Computed values

compound, system, method, remark, result
"loss of one H atom from adsorbed CHC(O)O to the Rh(100) surface, leaving CC(O)O* and H*", -, optB88-vdW//rev-vdW-DF2, the same calculation in rev-vdW-DF2 missed its lab check, activation barrier from the adsorbed reactant 0.84 eV
splitting of chemisorbed HCl into chlorine and hydrogen adatoms on Ir(111) pre-covered by chlorine at 7.8 atoms/nm², surface cell area 1.03 nm², rev-vdW-DF2, this method missed its lab check on clean surfaces' barriers; the search may have missed a lower arrangement of the layer, activation barrier from the adsorbed reactant 0.64 eV; reverse activation barrier from the separately adsorbed products 0.64 eV; energy of the transition state relative to the gas-phase reactant 0.42 eV
the reaction Ru(Me-amd)2(CO)2* → Ru(CH3NC(CH3)NCH2)(Me-amd)(CO)2* + H* on Ru(10-15) precovered with 11.8 H per nm², "1.69 nm² cell, Me-amd: N,N'-dimethylacetamidinate", optB88-vdW//rev-vdW-DF2, the same calculation in rev-vdW-DF2 missed its lab check on clean surfaces' barriers; an adsorbed state may be short-lived, activation barrier from the adsorbed reactant 0.94 eV
surface reaction MoOCl3_ads → MoOCl2_ads + Cl_ads on Mo(110) with 8.0 × 10¹⁴ cm⁻² of preadsorbed Cl, surface cell area 1.12 nm², RPBE//rev-vdW-DF2, "the layer rearranges into a higher form than its reference, and a lower one may exist; the barrier may be too high, as the path starts above the reactants' lowest state; the reactant is unbound in this method, so this means little", activation barrier from the adsorbed reactant 0.59 eV